Calculated properties

Within DFT-r2SCAN, cubic PtPdSr6Ba2 (Fm-3m, #225) is found to have a Ba 5d partial density of states at the Fermi level per eV per Ba atom of 0.85, a Sr 4d partial density of states at the Fermi level per eV per Sr atom of 0.43, a Pd 4d partial density of states at the Fermi level per eV per Pd atom of 0.049 and a Pt 5d partial density of states at the Fermi level per eV per Pt atom of 0.052.